{"formula": "bare Mo(110)", "case": "surface Mo atom (bonded to 10 Mo, and to N of the adsorbate; 0.1 Å above the adsorbate-free surface's top heavy atom) beside intact adsorbed pyridine, coverage 0.89 per nm²", "xc": "r²SCAN on r²SCAN+rVV10 geometries", "Mo Bader charge (ground state) [e]": 0.37, "q_Bader(Mo) with the core hole (hole charge included) [e]": -0.08}